Simulation summary

the aqueous cleavage of the Sc-O bond of Sc(OH)F(H2O)-OSc(OH)2(H2O) (a cluster model of Sc2O3) by HF2⁻, 3 further explicit waters, etchant at 1 mol/L, a path on which the metal first binds the new group; r²SCAN-D4/SMD//B3LYP-D4 (remark: this method missed its lab check; includes the metal's uptake of water; the metal may hold too few waters; forms with a further bridge, which can be much lower, were left out); Gibbs energy of the reactant complex relative to the separated reactants (25 °C): -61.6 kJ/mol; Gibbs energy of the first transition state relative to the separated reactants (Sc-F forms, 25 °C): -53.6 kJ/mol; Gibbs energy of the first intermediate relative to the separated reactants (with the bond whole and a new group other than water on the metal, 25 °C): -118.2 kJ/mol; Gibbs energy of the second transition state relative to the separated reactants (Sc-F forms, 25 °C): -84.3 kJ/mol; Gibbs energy of the second intermediate relative to the separated reactants (with the bond whole and a new group other than water on the metal, 25 °C): -140.1 kJ/mol; Gibbs energy of the third transition state relative to the separated reactants (Sc-O breaks, 25 °C): -93.2 kJ/mol
the aqueous cleavage of the B-N bond of B(OH)2-NHBH2 (a cluster model of boron nitride) by HF with H3O⁺, 3 further explicit waters, etchant at 1 mol/L, its parts already together, associative path; LC-ωPBE-D3(BJ)/SMD//B3LYP-D4 (remark: this method missed its lab check); Gibbs energy of the reactant complex relative to the separated reactants (25 °C): 25.4 kJ/mol; Gibbs energy of the first transition state relative to the separated reactants (B-F forms and H transfer, 25 °C): 64.3 kJ/mol; Gibbs energy of the first intermediate relative to the separated reactants (adduct, 25 °C): 40.3 kJ/mol; Gibbs energy of the second intermediate relative to the separated reactants (adduct, 25 °C): 20.8 kJ/mol; Gibbs energy of the third transition state relative to the separated reactants (H transfer, 25 °C): 51.8 kJ/mol; Gibbs energy of the third intermediate relative to the separated reactants (adduct, 25 °C): 34.5 kJ/mol